HSEsol run on MoSeTe in Pmn21, sheet, 4 layers (remark: doubtful: the step to a band edge, which was taken from another method's bands, may not hold here) finished: calculated minimum direct band gap = 0.406 eV
LDA run on CaMgH4 in P21/m, neutral missing calcium atom (V_{Ca}), vs. pure elements, 24 atoms/cell (remark: doubtful: it includes the strain energy of another functional's geometry) finished: energy of formation = 3.45 eV
GGA-PBE run on rock-salt TiN in Fm-3m, (001) surface, 8.5 Å film finished: surface formation energy = 1.30 J/m^2
HSE06@PBE run on BeTe in F-43m, (110) surface, 9.9 Å film finished: electron affinity (EA) = 3.42 eV
MACE-MPA-0 (machine-learned potential) run on In3P2Sb in I-4m2, neutral missing antimony atom (V_{Sb}), vs. pure elements, 30 atoms/cell finished: energy of formation = 1.09 eV
PW91 run on TiNbRu4Al2 in R-3m (remark: doubtful) finished: density of states within about 0.4 eV of the Fermi energy = 0.463 states/eV per atom
GGA-PBE run on CuAu-ordered GaAlN2 finished: cell length a = 3.168 Å, unit-cell edge length c = 4.463 Å
GGA-PBEsol run on SnGeSiN4 in Cc, tin-site indium (In_{Sn}), sublattice concentration 1/4 finished: cell length a = 6.878 Å, b lattice parameter = 9.977 Å, unit-cell edge length c = 5.952 Å, average nearest-neighbor distance at the 4-coordinate dopant site = 2.051 Å, relative change in volume per atom = 0.849 %
HSE run on SnSb2Te4 in R-3m, sheet, 2 layers finished: ionization potential = 5.00 eV
HSE03 run on CaBiS2F in P4/nmm, sheet, 1 layer finished: electron affinity (EA) = 4.07 eV
GGA-PBE run on In8I5Cl3, ultrathin sheet finished: average nearest-neighbor distance ⟨dNN⟩ = 3.071 Å, thickness between the outermost atoms = 3.574 Å, cell length a = 13.60 Å, b lattice parameter = 13.65 Å, avg. distance from I to its 5 NNs = 3.403 Å, avg. distance from Cl to its 5 NNs = 3.273 Å
vdW-DF-C09 run on Mg3ZnO4 in R-3m, (11-20) surface, 4.5 Å thick layer (remark: doubtful: it includes the strain energy of another functional's geometry) finished: surface formation energy = 2.65 J/m^2
AM05 run on LiCrSSe in R3m, (11-20) surface, 7.2 Å thick layer finished: maximum local spin moment = 2.706 μ_B
SCAN run on Hf3WAl2C2 in P3m1 finished: density of states within about 0.4 eV of the Fermi energy = 0.332 states/eV per atom
r2SCAN+D3(BJ)-ATM run on Nb2Se3 in P21/m, (010) surface, 6.9 Å thick layer finished: density of states within about 0.2 eV of the Fermi energy = 0.334 states/eV per atom
optB86b-vdW run on W2TeSe3 in P3m1 finished: energy of mixing ΔE_mix (reference states: WTe2 and WSe2, both in space group P63/mmc) = 22.01 meV/atom
GGA-PBEsol run on InAlSb2 in Pmn21 finished: highest Γ-point phonon frequency of the simulation cell = 304.4 1/cm
GGA-PBEsol run on SrCu2N2 in P2/m, (110) surface, 10.0 Å thick layer finished: vacuum work function = 3.55 eV
GGA-PBEsol run on Pd, neutral interstitial hydrogen (H_{i}), 27 atoms per supercell finished: largest displacement of a host atom = 0.023 Å
GGA-PBE run on Heusler MnCo2Ge finished: net magnetization = 1.25 μB per atom; vs observed: saturation moment per atom = 1.27 μB (magnetisation measurement)
PET-OMat-S (machine-learned potential) run on AgCuAs2S2 in Pmn21 finished: compression modulus = 56 GPa
r2SCAN+D3(BJ) run on PbSn3O8 in Cmmm, neutral missing tin atom (V_{Sn}) (site 1 of 2), 24 atoms per supercell finished: total spin magnetic moment of the cell = 4 μ_B, maximum local spin moment = 0.434 μ_B
MACE-MPA-0 (machine-learned potential) run on wurtzite MgO in P63mc finished: formation enthalpy = -2.76 eV atom⁻¹; vs observed: MgO (phase not stated): formation enthalpy = -146.1 kcal/mol (291 K, possibly amorphous, state uncertain)
LDA run on OsO2 in P42/mnm, (001) surface, 6.4 Å film finished: vacuum work function = 4.47 eV
optB88-vdW run on Li3Cl2Br in C2/m, Se substituting for Br, 1 in 5 finished: calculated widest band gap in the vicinity of the Fermi level = 4.366 eV, calculated HOMO-LUMO energy gap ΔEHL = 0.557 eV
PET-OMat-S (machine-learned potential) run on wurtzite CdTe, (10-10) surface, 11.8 Å thick layer finished: surface formation energy = 0.17 J/m^2
HSE06@PBE run on ZnO, (10-10) surface, 11.2 Å thick layer finished: calculated band gap = 2.56 eV; vs observed: bulk ZnO (wurtzite, P63mc): band gap = 3.35 eV (300 K, direct)
MACE-MPA-0 (machine-learned potential) run on IrNiGeSi in Pmm2, (110) surface, 9.1 Å film finished: surface formation energy = 0.80 J/m^2
RPBE run on HgZn5SeTe5 in P3m1, zinc-site lithium (Li_{Zn}) (site 2 of 5), sublattice concentration 1/15 (remark: doubtful: it includes the strain energy of another functional's geometry) finished: energy of substitution = -0.73 eV
GGA-PBEsol run on InCu3O2 in R-3m finished: cell length a = 5.733 Å, unit-cell edge length c = 9.731 Å, volumetric mass density = 6.070 g/cm^3, average nearest-neighbor distance ⟨dNN⟩ = 1.936 Å, minimum nearest-neighbour distance = 1.832 Å
PBE+D3 run on Sb4Te5S, ultrathin sheet finished: calculated band gap = 0.82 eV
GGA-PBEsol run on InI, (010) surface slab, thickness of about 12 Å, with substitution of the outermost In by Tl finished: calculated band gap = 1.28 eV